| compound | system | theory | remark | electric quadrupole coupling constant C_Q of the O-17 nucleus [MHz] | ηQ |
|---|---|---|---|---|---|
| a-InGaZnO4 at a low density of 5.53 g/cm³ | O atom (bonded to 1 In, 1 Ga and 1 Zn at 1.83 to 2.13 Å), undefected host, quenched structure no. 2 | r²SCAN | such values missed their lab check; a learned potential made the glass | 4.85 | 0.42 |